Relaxed structures from a DFT study of an O vacancy near the interface of amorphous La2O3 on amorphous HfO2

They can include metastable forms and reference structures, such as a clean host or a free molecule. Learned potentials proposed many of the starting structures, and made any amorphous part.

A periodic cell (Hf40La36O133, charge +1, net moment 1 μB), relaxed in r2SCAN:
209
Lattice="11 0 0 0 11 0 0 0 24.8596" pbc="T T T"
La 1.994 9.158 0.103
O 4.478 6.175 0.289
Hf 9.746 6.951 0.257
O 8.277 2.183 0.353
La 1.38 4.589 0.403
La 7.623 10.677 0.941
O 0.84 10.886 0.858
O 0.52 7.411 0.953
La 4.322 1.942 1.083
O 0.259 3.053 1.52
La 7.549 4.344 1.497
O 6.007 8.588 1.597
O 9.333 5.804 1.853
O 2.929 8.487 2.065
O 5.962 0.652 2.271
O 3.443 3.861 2.252
La 3.988 6.02 2.82
O 9.243 0.16 2.902
La 0.636 0.793 2.948
O 3.18 0.827 3.115
O 6.305 5.689 3.053
La 4.55 9.798 3.221
La 0.804 7.969 3.408
La 7.636 7.665 3.45
O 8.112 3.474 3.578
La 10.548 4.302 3.714
O 1.519 5.859 3.841
La 7.519 1.238 4.024
O 9.68 7.898 4.44
O 0.873 2.56 4.532
La 3.359 2.77 4.498
O 6.56 9.4 4.523
O 0.955 10.073 4.49
O 4.215 4.933 4.998
O 3.776 8.258 4.992
O 5.684 2.26 5.248
La 6.518 4.496 5.329
O 7.29 6.676 5.763
La 9.822 10.027 5.78
O 9.983 4.377 5.898
O 8.481 0.913 6.161
La 2.599 10.448 6.236
La 2.557 6.376 6.319
O 0.632 7.699 6.469
La 9.569 6.561 6.631
La 5.612 8.229 6.559
O 2.768 1.919 6.699
La 0.441 2.615 6.921
O 5.034 10.462 7.121
O 0.518 10.839 7.229
La 6.532 1.22 7.423
O 1.647 4.545 7.633
O 9.078 8.821 7.667
O 4.321 5.841 7.846
O 3.035 8.701 7.849
O 6.454 3.539 7.891
La 3.87 3.491 8.241
La 0.635 8.801 8.575
O 9.611 6.024 8.931
O 5.891 8.134 9.084
O 0.489 2.386 9.33
La 4.331 9.979 9.393
O 7.409 0.246 9.521
O 4.48 1.389 9.518
La 7.702 4.808 9.556
La 8.02 8.933 9.734
La 0.565 4.939 9.931
La 3.978 6.612 9.965
O 1.702 7.077 10.01
O 2.062 10.332 10.022
La 9.717 0.972 10.19
O 2.892 4.071 10.345
O 10.219 9.589 10.412
O 9.078 3.341 10.535
La 2.13 1.457 10.715
O 5.889 4.108 11.112
La 6.15 1.789 11.297
O 3.918 8.585 11.557
O 7.844 5.963 11.716
La 1.316 8.856 11.795
O 8.372 1.168 12.142
O 0.103 1.34 12.209
O 4.429 5.902 12.337
O 7.64 9.537 12.326
O 3.876 1.647 12.355
O 0.942 4.629 12.417
O 10.811 7.076 12.352
La 3.166 3.927 12.771
Hf 6.375 5.161 12.816
La 9.62 3.236 12.877
La 8.696 7.668 13.093
O 2.056 10.723 13.222
O 7.205 3.316 13.335
Hf 4.25 7.709 13.324
O 6.043 0.772 13.604
O 2.245 7.478 13.582
Hf 8.05 10.964 13.635
O 6.247 7.196 13.669
Hf 0.754 6.155 13.821
Hf 3.888 0.377 13.998
Hf 0.428 0.577 14.133
O 9.892 9.877 14.114
O 4.436 9.445 14.416
O 9.601 1.518 14.55
O 5.238 4.388 14.479
O 1.362 2.272 14.621
O 10.607 4.553 14.725
O 7.923 5.836 14.821
O 2.405 5.022 14.878
Hf 6.303 2.466 14.954
O 10.336 7.237 15.022
O 4.209 2.004 15.066
O 7.673 8.964 15.435
O 4.473 7.061 15.478
O 7.509 0.778 15.673
Hf 6.578 7.119 15.742
O 2.74 10.875 15.904
Hf 1.145 3.701 15.967
O 8.085 3.336 16.062
Hf 4.141 4.891 16.122
Hf 9.743 8.92 16.062
O 0.005 0.012 16.193
Hf 9.4 5.421 16.15
Hf 3.977 9.093 16.407
O 5.144 0.019 16.487
Hf 9.303 1.438 16.671
O 5.471 3.026 16.87
O 2.926 3.431 16.878
O 0.414 5.664 16.892
Hf 6.855 10.254 17.04
O 8.71 7.183 17.051
Hf 3.789 1.527 17.166
O 10.703 2.901 17.165
O 5.96 5.579 17.199
O 2.249 8.368 17.168
O 5.782 8.444 17.223
O 8.854 10.435 17.433
Hf 1.471 10.336 17.548
O 3.363 6.041 17.639
O 10.873 8.917 17.74
Hf 7.129 3.66 17.87
O 1.873 1.369 18.046
O 8.783 4.873 18.059
O 7.921 1.816 18.208
Hf 1.449 6.614 18.289
O 3.512 10.294 18.267
O 1.439 4.515 19.012
Hf 4.868 6.26 18.957
O 6.283 10.317 18.99
O 10.137 1.046 19.123
O 4.645 1.683 19.132
Hf 0.601 2.628 19.16
Hf 8.911 6.519 19.185
O 8.501 8.503 19.225
Hf 9.877 10.006 19.33
O 0.956 10.291 19.565
O 6.883 6.503 19.658
O 10.883 6.952 19.667
O 4.489 4.562 19.823
O 7.066 3.423 19.877
Hf 4.498 10.78 19.937
O 2.736 6.651 20.093
O 4.814 7.945 20.08
Hf 6.718 8.628 20.161
O 9.974 3.289 20.333
Hf 8.467 1.851 20.354
O 1.75 2.608 20.833
Hf 5.283 2.834 20.773
Hf 2.461 4.685 20.817
O 8.516 10.746 20.809
O 10.371 9.1 21.25
O 3.187 9.646 21.168
O 9.11 5.855 21.303
O 5.767 9.95 21.409
O 0.68 5.209 21.538
Hf 1.255 9.936 21.475
O 4.15 1.054 21.643
O 6.73 1.676 21.643
Hf 3.648 7.649 21.847
O 7.609 7.947 21.811
Hf 10.854 7.03 21.909
O 3.765 3.51 22.005
Hf 10.148 4.024 22.287
O 6.158 4.239 22.31
O 9.112 2.186 22.431
O 1.569 8.114 22.444
Hf 7.391 5.948 22.485
O 3.028 5.846 22.592
Hf 8.601 9.562 22.566
O 1.103 0.442 22.669
O 5.421 6.692 22.686
Hf 2.51 1.999 22.779
Hf 5.032 10.71 23.125
O 0.689 3.118 23.379
O 8.435 4.406 23.434
O 9.745 8.063 23.379
Hf 7.267 2.586 23.484
Hf 4.555 4.789 23.592
O 10.668 5.724 23.729
O 4.151 8.82 23.667
O 6.738 9.455 23.833
O 9.151 10.686 24.029
O 3.39 0.565 24.113
O 6.074 1.001 24.209
O 3.125 3.355 24.33
O 7.478 6.642 24.441
La 10.491 1.437 24.567
Hf 5.748 7.768 24.658
O 5.858 3.636 24.785

A periodic cell (Hf40La36O133), relaxed in r2SCAN:
209
Lattice="11 0 0 0 11 0 0 0 24.8596" pbc="T T T"
La 1.964 9.248 0.044
O 8.26 2.232 0.344
O 4.486 6.211 0.308
Hf 9.612 7.124 0.288
La 1.115 4.804 0.424
O 0.472 7.525 0.799
La 7.628 10.657 0.936
O 0.76 10.913 0.855
La 4.426 1.984 1.101
La 7.491 4.434 1.4
O 0.306 2.97 1.534
O 9.578 5.521 1.506
O 5.917 8.66 1.587
O 2.863 8.593 2.035
O 6.026 0.632 2.322
O 4.347 3.751 2.531
La 4.007 6.056 2.767
O 1.523 5.636 2.905
La 0.742 0.771 2.962
O 6.415 5.899 3.01
O 3.235 0.875 3.148
O 9.338 0.179 3.21
La 0.774 7.897 3.23
La 4.532 9.825 3.21
La 7.675 7.858 3.427
O 8.067 3.522 3.478
La 10.543 4.197 3.572
La 7.538 1.26 4.08
O 9.747 7.785 4.415
O 1.052 9.963 4.432
O 0.99 2.587 4.5
La 3.465 2.792 4.56
O 6.662 9.578 4.598
La 6.51 4.636 5.033
O 4.13 5.095 4.993
O 3.934 8.238 4.951
O 5.781 2.423 5.511
La 9.883 10.022 5.682
O 10.049 4.334 5.816
O 7.327 6.654 5.788
O 8.637 0.955 6.205
La 2.656 10.384 6.219
La 2.742 6.379 6.549
O 0.732 7.525 6.468
La 5.733 8.279 6.527
La 9.619 6.494 6.592
O 2.799 1.809 6.682
La 0.463 2.575 6.864
O 5.063 10.428 7.161
O 0.591 10.72 7.162
La 6.66 1.114 7.46
O 1.711 4.455 7.635
O 9.127 8.787 7.592
O 3.132 8.531 7.803
O 4.466 5.555 8.011
La 3.871 3.294 8.314
La 0.651 8.733 8.534
O 6.526 3 8.771
O 9.624 6.043 8.924
O 5.955 8.012 9.098
O 0.496 2.266 9.272
La 4.376 9.845 9.42
O 7.423 0.065 9.505
O 4.336 1.214 9.609
La 7.713 4.835 9.66
La 8.098 8.824 9.686
La 0.551 4.845 9.925
O 1.746 6.983 9.99
O 2.101 10.197 9.971
La 4.032 6.463 10.066
La 9.672 0.976 10.18
O 2.868 3.934 10.395
O 10.262 9.614 10.356
O 9.291 3.491 10.573
La 2.103 1.327 10.734
La 6.079 1.873 11.144
O 5.825 4.202 11.211
O 3.917 8.521 11.571
O 7.844 5.962 11.778
La 1.325 8.806 11.761
O 8.298 1.248 12.075
O 0.049 1.316 12.206
O 7.663 9.569 12.311
O 3.849 1.647 12.354
O 0.926 4.661 12.437
O 4.359 5.886 12.446
O 10.784 7.105 12.366
La 3.122 3.874 12.825
La 9.616 3.273 12.887
Hf 6.355 5.186 12.903
La 8.667 7.705 13.116
O 2.037 10.739 13.179
O 7.201 3.345 13.372
Hf 4.21 7.707 13.369
Hf 8.009 0.035 13.58
O 6.014 0.788 13.597
O 2.199 7.522 13.629
O 6.219 7.231 13.697
Hf 0.725 6.177 13.838
Hf 3.88 0.388 13.989
Hf 0.4 0.573 14.116
O 9.861 9.9 14.118
O 4.409 9.457 14.429
O 9.56 1.518 14.522
O 5.217 4.393 14.524
O 1.304 2.299 14.608
O 10.576 4.578 14.738
O 7.874 5.845 14.835
Hf 6.269 2.476 14.949
O 2.371 5.045 14.904
O 10.291 7.258 15.033
O 4.162 2.025 15.052
O 7.633 8.987 15.448
O 4.448 7.079 15.51
O 7.476 0.803 15.663
Hf 6.559 7.147 15.775
O 2.696 10.885 15.887
Hf 1.109 3.716 15.979
O 8.064 3.354 16.068
Hf 4.109 4.91 16.146
Hf 9.699 8.956 16.052
O 10.968 0.047 16.186
Hf 9.361 5.439 16.159
Hf 3.945 9.118 16.418
O 5.108 0.047 16.469
Hf 9.268 1.464 16.646
O 5.44 3.027 16.876
O 2.895 3.443 16.881
O 0.375 5.684 16.897
O 8.647 7.2 17.042
Hf 6.822 10.291 17.037
Hf 3.755 1.543 17.168
O 10.663 2.92 17.166
O 5.924 5.593 17.228
O 2.22 8.391 17.184
O 5.751 8.478 17.242
O 8.821 10.469 17.426
Hf 1.433 10.362 17.536
O 3.331 6.061 17.65
O 10.832 8.949 17.723
Hf 7.095 3.671 17.872
O 1.831 1.392 18.035
O 8.739 4.899 18.064
O 7.899 1.831 18.2
Hf 1.413 6.633 18.293
O 3.48 10.341 18.255
O 1.417 4.531 18.999
Hf 4.825 6.279 18.98
O 6.239 10.365 18.983
O 4.595 1.719 19.134
O 10.113 1.061 19.157
Hf 0.567 2.652 19.17
Hf 8.872 6.546 19.188
O 8.455 8.53 19.206
Hf 9.846 10.024 19.324
O 0.93 10.306 19.55
O 10.844 6.992 19.639
O 6.837 6.527 19.684
O 4.435 4.577 19.839
O 7.017 3.428 19.872
Hf 4.457 10.822 19.94
O 2.711 6.675 20.087
O 4.774 7.986 20.071
Hf 6.678 8.67 20.152
Hf 8.433 1.869 20.346
O 9.927 3.327 20.297
O 1.709 2.635 20.843
Hf 5.234 2.863 20.798
Hf 2.422 4.708 20.822
O 8.453 10.76 20.781
O 10.334 9.149 21.242
O 3.149 9.687 21.159
O 9.063 5.899 21.261
O 5.726 9.989 21.406
O 0.634 5.24 21.474
Hf 1.218 9.982 21.467
O 4.113 1.097 21.649
O 6.689 1.691 21.645
Hf 3.615 7.69 21.842
O 7.559 7.99 21.8
Hf 10.816 7.056 21.917
O 3.703 3.533 22.052
Hf 10.114 4.063 22.255
O 6.081 4.284 22.263
O 9.092 2.204 22.398
Hf 7.33 5.967 22.427
O 1.533 8.161 22.427
Hf 8.562 9.605 22.549
O 2.981 5.892 22.583
O 1.086 0.47 22.69
O 5.372 6.743 22.682
Hf 2.454 2.071 22.849
Hf 4.998 10.764 23.119
O 0.643 3.161 23.357
O 8.373 4.421 23.358
O 9.689 8.102 23.352
Hf 7.256 2.601 23.46
Hf 4.482 4.822 23.614
O 10.606 5.775 23.617
O 4.133 8.871 23.657
O 6.721 9.494 23.829
O 9.106 10.751 23.996
O 3.363 0.629 24.114
O 6.066 1.013 24.227
O 3.059 3.484 24.449
O 7.439 6.641 24.399
La 10.473 1.492 24.573
Hf 5.748 7.816 24.643
O 5.854 3.657 24.702

A periodic cell (Hf40La36O133), relaxed in r2SCAN:
209
Lattice="11 0 0 0 11 0 0 0 24.8596" pbc="T T T"
La 1.97 9.133 0.105
La 1.305 4.691 0.284
O 4.475 6.167 0.291
O 8.294 2.214 0.352
Hf 9.689 7.047 0.355
O 0.858 10.907 0.838
O 0.595 7.232 0.872
La 7.691 10.621 0.975
La 4.345 1.937 1.087
O 0.271 3.115 1.49
La 7.548 4.349 1.496
O 5.955 8.559 1.615
O 9.325 5.817 1.89
O 2.876 8.517 2.079
O 5.982 0.624 2.272
O 3.599 3.82 2.32
La 3.985 6.013 2.82
O 9.276 0.256 2.915
La 0.659 0.781 2.946
O 3.195 0.815 3.144
O 6.306 5.703 3.065
La 4.551 9.795 3.221
La 0.708 7.957 3.338
La 7.648 7.685 3.423
O 8.092 3.479 3.575
La 10.562 4.286 3.683
O 1.502 5.874 3.83
La 7.509 1.232 4.032
O 0.893 2.554 4.526
La 3.382 2.767 4.51
O 9.66 7.896 4.511
O 6.601 9.446 4.53
O 0.937 10.048 4.479
O 4.208 4.949 5.017
O 3.825 8.273 5.019
O 5.69 2.271 5.279
La 6.525 4.514 5.299
O 7.292 6.658 5.817
La 9.816 10.025 5.782
O 9.993 4.366 5.884
O 8.49 0.925 6.181
La 2.596 10.441 6.221
La 2.562 6.396 6.309
O 0.634 7.688 6.511
La 9.574 6.546 6.632
La 5.65 8.248 6.551
O 2.765 1.913 6.719
La 0.44 2.618 6.909
O 5.037 10.475 7.132
O 0.522 10.835 7.227
La 6.539 1.229 7.427
O 1.642 4.551 7.633
O 9.073 8.826 7.682
O 6.443 3.533 7.934
O 4.308 5.845 7.863
O 3.025 8.72 7.854
La 3.872 3.498 8.232
La 0.632 8.808 8.579
O 9.613 6.014 8.947
O 5.887 8.137 9.098
O 0.472 2.394 9.331
La 4.327 9.988 9.387
O 7.403 0.244 9.533
O 4.473 1.393 9.531
La 7.691 4.813 9.556
La 8.016 8.932 9.739
La 0.573 4.947 9.918
La 3.981 6.622 9.967
O 1.706 7.085 10.021
O 2.057 10.342 10.032
La 9.712 0.971 10.189
O 2.891 4.066 10.345
O 10.213 9.59 10.431
O 9.039 3.322 10.54
La 2.13 1.471 10.702
O 5.879 4.114 11.125
La 6.153 1.796 11.294
O 3.917 8.595 11.566
O 7.844 5.963 11.72
La 1.316 8.861 11.797
O 8.371 1.161 12.148
O 0.103 1.347 12.208
O 4.428 5.908 12.343
O 7.63 9.534 12.333
O 3.87 1.649 12.358
O 0.944 4.631 12.415
O 10.811 7.076 12.352
La 3.169 3.929 12.769
Hf 6.375 5.165 12.824
La 9.617 3.234 12.873
La 8.697 7.67 13.089
O 2.051 10.72 13.232
O 7.206 3.316 13.337
Hf 4.248 7.713 13.328
O 6.04 0.774 13.604
O 2.243 7.481 13.587
Hf 8.043 10.96 13.64
O 6.247 7.201 13.671
Hf 0.754 6.154 13.82
Hf 3.885 0.379 13.998
Hf 0.424 0.581 14.133
O 9.889 9.877 14.112
O 4.438 9.449 14.42
O 5.237 4.386 14.479
O 9.598 1.52 14.551
O 1.362 2.274 14.622
O 10.605 4.551 14.72
O 7.919 5.832 14.81
O 2.406 5.022 14.877
Hf 6.304 2.465 14.955
O 10.334 7.237 15.017
O 4.211 2.001 15.07
O 7.669 8.972 15.429
O 4.475 7.064 15.478
O 7.507 0.779 15.674
Hf 6.582 7.122 15.743
O 2.743 10.873 15.908
Hf 1.146 3.703 15.968
O 8.084 3.338 16.061
Hf 4.145 4.889 16.125
Hf 9.396 5.421 16.144
Hf 9.738 8.919 16.059
O 0.006 0.013 16.189
Hf 3.977 9.095 16.411
O 5.145 0.021 16.493
Hf 9.303 1.436 16.674
O 5.471 3.029 16.871
O 2.928 3.427 16.873
O 0.412 5.663 16.882
O 8.697 7.184 17.033
Hf 6.854 10.255 17.047
Hf 3.789 1.524 17.172
O 10.702 2.899 17.158
O 5.962 5.579 17.196
O 2.249 8.366 17.167
O 5.783 8.446 17.222
O 8.854 10.431 17.429
Hf 1.469 10.333 17.549
O 3.368 6.041 17.633
O 10.87 8.918 17.731
Hf 7.128 3.661 17.874
O 1.873 1.364 18.04
O 8.782 4.876 18.052
O 7.917 1.812 18.201
Hf 1.448 6.603 18.288
O 3.512 10.291 18.271
O 1.449 4.507 18.991
Hf 4.864 6.262 18.963
O 6.284 10.314 18.995
O 10.139 1.034 19.111
O 4.646 1.678 19.132
Hf 0.601 2.626 19.158
Hf 8.914 6.514 19.19
O 8.499 8.497 19.219
Hf 9.878 9.997 19.334
O 10.885 6.95 19.643
O 0.958 10.281 19.565
O 6.878 6.505 19.652
O 4.496 4.553 19.814
O 7.07 3.418 19.875
Hf 4.499 10.775 19.946
O 2.754 6.641 20.083
O 4.819 7.947 20.089
Hf 6.724 8.626 20.173
O 9.97 3.286 20.302
Hf 8.468 1.84 20.356
O 1.756 2.601 20.818
Hf 5.287 2.83 20.779
Hf 2.465 4.677 20.809
O 8.515 10.732 20.803
O 3.187 9.639 21.167
O 9.099 5.856 21.275
O 10.371 9.093 21.252
O 5.768 9.948 21.417
O 0.679 5.204 21.486
Hf 1.256 9.928 21.477
O 4.155 1.052 21.644
O 6.734 1.666 21.633
O 7.612 7.941 21.819
Hf 10.851 7.017 21.937
Hf 3.652 7.644 21.859
O 3.761 3.505 22.003
Hf 10.143 4.03 22.26
O 6.148 4.231 22.302
O 9.118 2.185 22.406
O 1.573 8.106 22.439
Hf 7.39 5.934 22.482
O 3.018 5.84 22.595
Hf 8.616 9.553 22.581
O 1.107 0.44 22.663
O 5.419 6.684 22.689
Hf 2.515 1.998 22.787
Hf 5.041 10.706 23.139
O 0.688 3.122 23.341
O 8.427 4.391 23.401
O 9.767 8.082 23.403
Hf 7.278 2.57 23.486
Hf 4.551 4.777 23.603
O 10.643 5.723 23.638
O 4.147 8.812 23.675
O 6.735 9.444 23.846
O 9.117 10.757 23.99
O 3.396 0.57 24.107
O 6.085 0.996 24.21
O 3.118 3.368 24.34
O 7.483 6.618 24.441
La 10.501 1.466 24.577
Hf 5.761 7.762 24.665
O 5.867 3.631 24.776

A periodic cell (Hf40La36O133, charge +1, net moment 1 μB), relaxed in r2SCAN:
209
Lattice="11 0 0 0 11 0 0 0 24.8596" pbc="T T T"
La 1.987 9.267 0.074
Hf 9.68 6.994 0.223
O 4.471 6.183 0.297
O 8.25 2.203 0.356
La 1.349 4.632 0.595
O 1.006 0.073 0.911
O 0.331 7.755 0.929
La 7.611 10.665 0.938
La 4.419 1.991 0.987
La 7.532 4.353 1.484
O 0.212 3.022 1.58
O 6.026 8.578 1.579
O 9.35 5.775 1.79
O 2.889 8.525 2.02
O 5.879 0.626 2.274
O 3.649 3.707 2.334
O 9.232 0.185 2.85
La 3.99 5.987 2.836
La 0.629 0.747 3.038
O 1.44 5.648 2.995
O 6.313 5.679 3.071
La 4.563 9.724 3.234
La 0.772 7.885 3.302
La 7.65 7.632 3.436
O 8.08 3.457 3.567
La 10.482 4.229 3.675
O 3.098 0.514 3.783
La 7.481 1.214 4.018
O 9.703 7.753 4.41
O 6.65 9.409 4.535
O 0.805 9.933 4.475
O 0.884 2.557 4.553
La 3.393 2.728 4.551
O 3.878 8.077 4.897
O 4.149 4.951 5.033
O 5.716 2.276 5.287
La 6.494 4.503 5.336
O 7.3 6.66 5.775
La 9.769 9.964 5.751
O 10.017 4.35 5.904
O 8.475 0.884 6.122
La 2.578 10.511 6.113
La 2.684 6.434 6.497
O 0.66 7.572 6.479
La 5.679 8.258 6.538
La 9.586 6.505 6.649
O 2.768 1.897 6.749
La 0.453 2.62 6.938
O 5.045 10.467 7.083
O 0.498 10.828 7.16
La 6.563 1.214 7.431
O 1.693 4.536 7.679
O 9.097 8.784 7.668
O 3.079 8.63 7.761
O 6.483 3.513 7.911
O 4.404 5.78 7.941
La 3.885 3.45 8.294
La 0.658 8.822 8.523
O 9.627 5.979 8.951
O 5.916 8.144 9.076
O 0.488 2.37 9.35
La 4.33 9.965 9.334
O 7.441 0.225 9.517
O 4.512 1.36 9.531
La 7.699 4.798 9.563
La 8.043 8.916 9.745
La 0.595 4.941 9.941
La 4.034 6.601 10.027
O 1.748 7.076 9.987
O 2.081 10.31 9.973
La 9.718 0.966 10.202
O 2.893 4.013 10.389
O 10.257 9.576 10.388
O 9.044 3.312 10.554
La 2.131 1.43 10.732
O 5.877 4.114 11.124
La 6.165 1.786 11.304
O 3.937 8.578 11.562
O 7.829 5.979 11.713
La 1.33 8.839 11.767
O 8.378 1.16 12.157
O 0.109 1.337 12.22
O 10.819 7.076 12.345
O 7.663 9.536 12.328
O 3.888 1.638 12.353
O 0.948 4.633 12.429
O 4.423 5.897 12.368
La 3.166 3.903 12.8
Hf 6.376 5.164 12.827
La 9.628 3.228 12.885
La 8.702 7.664 13.096
O 2.063 10.728 13.202
O 7.207 3.318 13.338
Hf 4.249 7.714 13.339
O 6.048 0.77 13.611
O 2.243 7.49 13.585
Hf 8.058 10.959 13.65
O 6.248 7.205 13.678
Hf 0.757 6.16 13.825
Hf 3.895 0.378 13.998
Hf 0.442 0.573 14.144
O 9.901 9.878 14.129
O 4.439 9.448 14.423
O 5.244 4.394 14.49
O 9.609 1.515 14.557
O 1.362 2.282 14.625
O 10.607 4.558 14.729
O 7.92 5.839 14.819
O 2.403 5.035 14.887
Hf 6.303 2.471 14.955
O 10.333 7.239 15.022
O 4.203 2.018 15.055
O 7.67 8.98 15.43
O 4.475 7.07 15.488
O 7.511 0.795 15.678
Hf 6.584 7.13 15.747
O 2.728 10.883 15.891
Hf 1.143 3.711 15.975
O 8.089 3.352 16.065
Hf 4.141 4.904 16.125
Hf 9.738 8.918 16.066
O 0.006 0.03 16.204
Hf 9.395 5.419 16.153
Hf 3.976 9.104 16.41
O 5.138 0.034 16.471
Hf 9.308 1.448 16.678
O 5.471 3.031 16.868
O 2.927 3.443 16.88
O 0.407 5.675 16.896
O 8.694 7.188 17.042
Hf 6.851 10.274 17.034
Hf 3.784 1.541 17.16
O 10.697 2.919 17.17
O 5.956 5.587 17.207
O 2.248 8.38 17.172
O 5.784 8.459 17.226
O 8.852 10.441 17.43
Hf 1.467 10.35 17.547
O 3.356 6.05 17.641
O 10.872 8.921 17.741
Hf 7.124 3.671 17.871
O 1.869 1.386 18.043
O 8.78 4.883 18.067
O 7.914 1.827 18.209
Hf 1.442 6.633 18.287
O 3.509 10.318 18.254
O 1.431 4.523 19.015
Hf 4.86 6.266 18.958
O 6.278 10.345 18.98
O 10.127 1.063 19.11
O 4.639 1.706 19.122
Hf 0.594 2.64 19.167
Hf 8.907 6.526 19.195
O 8.498 8.512 19.219
Hf 9.87 10.021 19.328
O 0.947 10.32 19.559
O 6.875 6.51 19.663
O 10.88 6.964 19.668
O 4.471 4.573 19.831
O 7.054 3.437 19.875
Hf 4.489 10.805 19.929
O 2.72 6.668 20.086
O 4.802 7.96 20.064
Hf 6.706 8.643 20.137
Hf 8.461 1.869 20.348
O 9.972 3.294 20.352
O 1.734 2.62 20.847
Hf 5.266 2.847 20.776
Hf 2.45 4.702 20.818
O 8.51 10.769 20.803
O 3.176 9.668 21.148
O 10.367 9.124 21.245
O 9.105 5.875 21.297
O 5.758 9.967 21.389
O 0.668 5.213 21.547
Hf 1.246 9.96 21.472
O 4.144 1.075 21.627
O 6.722 1.692 21.637
Hf 3.638 7.678 21.832
O 7.577 7.976 21.793
Hf 10.854 7.042 21.907
O 3.747 3.52 22.02
Hf 10.159 4.029 22.316
O 6.145 4.262 22.302
O 9.103 2.191 22.445
O 1.559 8.144 22.439
Hf 7.378 5.971 22.462
O 3.023 5.875 22.565
Hf 8.582 9.584 22.559
O 1.108 0.435 22.707
O 5.404 6.717 22.678
Hf 2.47 2.04 22.806
Hf 5.034 10.736 23.099
O 9.672 8.028 23.311
O 0.665 3.104 23.403
O 8.433 4.434 23.428
Hf 7.275 2.614 23.46
Hf 4.521 4.822 23.582
O 4.146 8.854 23.651
O 10.703 5.757 23.773
O 6.735 9.477 23.819
O 3.414 0.609 24.092
O 9.199 10.636 24.064
O 6.096 1.013 24.188
O 3.092 3.421 24.363
O 7.449 6.652 24.425
La 10.479 1.456 24.625
Hf 5.728 7.783 24.642
O 5.845 3.647 24.76
